6H-SiC, starting from the P63mc structure by PBEsol+D3 (remark: doubtful: it includes the strain energy of another functional's geometry) → energy difference ΔE with respect to the P3m1 phase -0.32 meV atom⁻¹
zinc-blende ZnS [F-43m] by PBE+D3(BJ) → energy difference ΔE with respect to the P3m1 phase -1.12 meV atom⁻¹